CV2(11-20) in P-3m1, no. 164, 7.2-Å-thick slab / DFT-LDA / electronic density of states near the Fermi level (within about 0.2 eV) 0.766 states/eV per atom / spin polarisation near the Fermi level 17.95 % / largest atomic spin magnetic moment 0.436 Bohr magnetons
MgGeAs2 in I-42d, (110) surface, 8.4 Å film / HSE06 hybrid DFT / computed minimum vertical band gap 1.554 eV
Na2Cu2TeO6 in C2/m, P substituting for O (4-fold site), 1 in 24 / GGA-PBE / computed energy gap between occupied and unoccupied states 0.188 eV
Ti3VWSi3 in P6_322, no. 182 / r2SCAN meta-GGA / heat of formation -0.71 eV per atom